compound, space group, case, functional, result
AuRuMn2Sb2, P-4m2, "+3% uniaxial strain along [110], other dimensions held", DFT-PBEsol, average nearest-neighbour interatomic distance 2.645 angstrom; shortest Sb–neighbor distance in the first coordination shell 2.617 angstrom; distance from Sb to its farthest first-shell neighbor 3.326 angstrom
Y3Ag4Al2, C2/m, -, DFT (LDA), mean atomic volume 20.3 Å3/atom